* beta-PbO<sub>2</sub> [P4<sub>2</sub>/mnm, #136], +1.5% axial strain along [100] at fixed cross-section: r²SCAN wavenumber of the lowest-lying optical phonon at the Brillouin zone centre (negative if imaginary) 63.01 cm-1
* ZrTe [P4/nmm], -1.2% biaxial strain in the (001) plane: vdW-DF3-opt1 wavenumber of the lowest-lying optical phonon at the Brillouin zone centre (negative if imaginary) 71.06 cm-1
* PbCl4 [I-42m], at 4.5 GPa: rVV10 wavenumber of the lowest-lying optical phonon at the Brillouin zone centre (negative if imaginary) 53.61 cm-1
* rhombohedral InGa<sub>4</sub>P<sub>3</sub>As<sub>2</sub> [R3m, #160], at 1.5 gigapascals: GFN1-xTB (tight binding) wavenumber of the lowest-lying optical phonon at the Brillouin zone centre (negative if imaginary) 30.67 cm-1